Calculated properties

clean ($\bar{1}$11)-oriented slab of monoclinic HfO$_{2}$, etch step PF3(g) → F (on 1 Hf) + PF2 (on 2 Hf and 1 O) (PF3 breaking its P-F bond), 1.31 nm² slab cell by r²SCAN+rVV10 (remark: the saddle covers only a later part of the step) → F-P separation at the saddle point (bond broken in the reaction) 2.21 angstrom, lower bound for the TS imaginary mode (magnitude) 76 cm⁻¹
unpassivated (100) surface of silicon with p(2×2)-ordered asymmetric dimers, etch step PF3(g) → F (on 1 Si) + PF2 (on 1 Si) (PF3 breaking its P-F bond), A$_{cell}$ = 1.18 nm² by r²SCAN+rVV10 → scissile F–P bond length in the transition structure 1.68 angstrom